rev-vdW-DF2 gives VMo$_2$Se$_2$Te$_4$ [P3m1] (-1% isotropic strain within the (0001) plane) a theoretical band gap E$_g$ of 0.00 eV.
r2SCAN gives Pt$_4$WMo [C2/m] (-1.6% isotropic strain within the (100) plane) a DOS near E$_F$ (about ±0.2 eV) of 0.531 states/eV per atom, a strain energy per atom of 15.95 meV/atom and a mean in-plane normal stress in the tension-positive convention of -10.93 GPa.